Calculations on BiPb4Au4Sb3 (space group P-43m) with SCAN (remark: doubtful) yield a density of states N(E) averaged over approximately EF ± 0.4 eV of 0.314 states/eV per atom.

Calculations on Sr4Se3S (space group Pm-3m) with r2SCAN yield an average lattice thermal conductivity at 300 K of 8.525 W/m·K and a mean phonon thermal conductivity κph at 300 K, excluding phonon-isotope scattering of 8.700 W/m·K.

Calculations on Lu3Sb2S (space group P-3m1) with r2SCAN yield an e-ph resistivity at 300 K (I ∥ ab) of 32.67 uOhm cm, a c-axis electron-phonon resistivity at 300 K of 67.87 uOhm cm, a λ of 0.355 and a mean free path of electrons at 300 K of 7.264 nm.

Calculations on SnCdLi2S3Se (space group Cm) with HSE06 yield a mean distance between the lithium site and the 4 closest atoms of 2.458 Å.

Calculations on Mg2SrN2 (space group P-3m1) (+1.5% uniaxial strain along [1-100]) with r2SCAN yield a cell volume per atom of 14.5 Å3/atom.

With HSE06, we obtain for Ba6SiGeO2 (space group Imm2) (at 2 GPa) a cell volume per atom of 29.5 Å3/atom.

Calculations on Cd3Mg3Se5Te (space group P3m1) (-1.6% uniaxial strain along [0001]) with HSE06 yield an average lateral strain of 0.487 %.

Calculations on GaNi4Nb (space group C2/m) (+1% biaxial strain in the (010) plane) with PBEsol (remark: without LO-TO splitting) yield a highest phonon wavenumber at q = 0 (without LO–TO splitting) of 299 cm^-1.